First-principles data

Calculations on AlSb(BO<sub>3</sub>)<sub>2</sub> [C2, monoclinic] (element: B) with r2SCAN, with a core hole yield a mean E<sub>B</sub>(B 1s) with the core hole included of 189.48 eV and a range of B 1s core-level binding energies across sites of 0.00 eV.